Computed values

Compound & Functional & Remark & E_ads (vs. isolated atom, negative = bound) [eV] \\
\hline
single Cu adatom on Cu(100) with 25% of the surface-layer atoms replaced by Pb & r2SCAN+rVV10 & this method missed its lab check on metal adatoms; the adatom is metastable, as it's lower once it enters or rearranges the surface; the added element's arrangement is assumed & -3.039 \\
single Ru adatom on one layer of pseudomorphic Ta on Mo(110) & RPBE & the same calculation in r2SCAN+rVV10 missed its lab check on metal adatoms; the added element's arrangement is assumed & -6.084 \\
single Cu adatom on Ta(110) with 0.25 ML Mo substituted into the top layer & GGA-PBEsol & the same calculation in r2SCAN+rVV10 missed its lab check on metal adatoms; the added element's arrangement is assumed & -3.948 \\
single In adatom on H-terminated Si(111) (one H per surface Si atom) & GGA-PBEsol & the same calculation in r2SCAN+rVV10 missed its lab check on metal adatoms; a lower site between the capping atoms may have been missed & -1.089 \\